Simulation summary

When Sc6Ga2N (Fm-3m) is calculated with DFT (PBEsol), the N(E) within ~0.2 eV of EF is 0.808 states/eV per atom, the GH is 58.74 GPa, the Hill-averaged Young's modulus is 143.4 GPa, the c11 is 148.5 GPa, the c12 is 54.09 GPa and the c44 is 67.97 GPa.

When Y3Ru2Ga (P4/mmm) is calculated with GAM, the N(E) within ~0.2 eV of EF is 0.582 states/eV per atom.

When Ti2Cr (Cmcm) (at 2 GPa) is calculated with hybrid DFT (HSE06), the N(E) within ~0.2 eV of EF is 0.862 states/eV per atom.

We ran revTPSS on In3GaSb4 (R-3m) and found that its N(E) within ~0.2 eV of EF is 0.620 states/eV per atom.

When NbW2CN2 (Cm) is calculated with DFT-LDA, the N(E) within ~0.2 eV of EF is 0.294 states/eV per atom.

When Ga3AlPBi3 (Amm2) is calculated with DFT (PBEsol), the N(E) within ~0.2 eV of EF is 0.126 states/eV per atom, the GH is 21.73 GPa, the Hill-averaged Young's modulus is 56.54 GPa, the ν_VRH is 0.301, the polycrystalline longitudinal elastic wave velocity vl is 3.432 km s⁻¹ and the speed of sound (shear waves, polycrystal) is 1.832 km s⁻¹.

When SnCu (Cmcm) is calculated with hybrid DFT (HSE06), the N(E) within ~0.2 eV of EF is 0.285 states/eV per atom and the mean Fermi velocity ⟨vF⟩ is 12.35 10⁵ m/s.

We ran LAK on CaPdAl6 (P4/mmm) and found that its N(E) within ~0.2 eV of EF is 0.270 states/eV per atom.

When Ge2Se3 (R-3m) is calculated with vdW-DF-cx, the N(E) within ~0.2 eV of EF is 0.470 states/eV per atom.

We ran DFT (r2SCAN) on WAl (Pmma) (on the lattice of WIr) and found that its N(E) within ~0.2 eV of EF is 0.479 states/eV per atom, its mean Fermi velocity ⟨vF⟩ is 6.084 10⁵ m/s, its intraband plasma frequency ωp (isotropic average) is 6.359 eV and its product of resistivity and electron mean free path, averaged over directions is 8.698 10⁻¹⁶ Ω m².

When CsCl-type CoSi (Pm-3m) is calculated with DFT-LDA, the N(E) within ~0.2 eV of EF is 1.022 states/eV per atom, the mean Fermi velocity ⟨vF⟩ is 2.547 10⁵ m/s, the near-EF spin polarization is -23.22 % and the largest local spin magnetic moment μ_spin is 0.169 Bohr magnetons.

When Ba2ZrNbO6 (Fm-3m) (at 6 GPa) is calculated with HSEsol, the N(E) within ~0.2 eV of EF is 0.182 states/eV per atom.